First-principles data

According to ωB97X-D3(BJ), gaseous C6F6⁻ (doublet, anion of: hexafluorobenzene) has a lowest F Hirshfeld atomic charge of -0.14 e, a Hirshfeld charge of the most positive fluorine atom of -0.11 e, a lowest C Hirshfeld atomic charge of -0.08 e, a Hirshfeld charge of the most positive carbon atom of -0.03 e, a minimum Hirshfeld spin population on any F atom of 0.03 and a maximum Hirshfeld atomic spin population for F of 0.06.
At the ωB97X-D3(BJ) level, gaseous CHF2CHF2⁻ (doublet, in loosely held pieces, anion of: 1,1,2,2-tetrafluoroethane) (remark: the ion is at best metastable) shows a lowest F Hirshfeld atomic charge of -0.66 e, a Hirshfeld charge of the most positive fluorine atom of -0.12 e, a minimum Hirshfeld spin population on any F atom of 0.00 and a maximum Hirshfeld atomic spin population for F of 0.11.
At the ωB97X-D3(BJ) level, gaseous n-C3F7I⁺ (doublet, cation of: heptafluoro-1-iodopropane) shows a lowest F Hirshfeld atomic charge of -0.04 e, a Hirshfeld charge of the most positive fluorine atom of 0.02 e, a lowest C Hirshfeld atomic charge of 0.10 e, a Hirshfeld charge of the most positive carbon atom of 0.21 e, a Hirshfeld partial charge on iodine of 0.65 e and a minimum Hirshfeld spin population on any F atom of 0.00.
At the ωB97X-D3(BJ) level, gaseous CH2FCHF2 (name: 1,1,2-trifluoroethane) shows a lowest F Hirshfeld atomic charge of -0.11 e, a Hirshfeld charge of the most positive fluorine atom of -0.10 e, a Hirshfeld charge summed over the atoms of the CH2 moiety of 0.13 e and a Hirshfeld charge summed over the atoms of the CH moiety of 0.17 e.